DFT results

## MoPt2Si3 [No. 26], neutral Mo_i, 24-atom cell, from the pure elements
r²SCAN+SOC results
remark: doubtful: it includes the strain energy of another functional's geometry
formation energy E_f: 4.41 eV

## Ga2Si2O7(010) surface [No. 14], 9.4 Å film
DFT (PBEsol) results
electron affinity: 5.16 eV

## ordered InP0.625Sb0.375 [No. 6], neutral Sb_In (site 6 of 8), 32-atom cell, from the pure elements
r2SCAN meta-GGA results
formation energy E_f: 1.85 eV

## NbCu2Zn3 [No. 123], Sn_Zn (14-fold site), 1 in 12
DFT (PBEsol) results
mean density of states in a window of roughly ±0.4 eV centred on E_F: 0.344 states/eV per atom

## AgCuHgGeTe4 [No. 82]
HSE06 hybrid DFT results
calculated width of the largest electronic gap close to E_F: 0.311 eV
calculated energy gap between occupied and unoccupied states: 0.311 eV

## Sr4GeSeI2 [No. 10], neutral Va_Se, 32-atom cell, from the pure elements
r2SCAN meta-GGA results
formation energy E_f: 5.01 eV

## GaBiTe2(10-10) surface [No. 166], 6.3 Å film
r2SCAN meta-GGA results
γ_surf: 0.42 J m-2

## PbCl2F [I4/mmm]
HSEsol results
m_h* (harmonic average over directions): 0.478 m0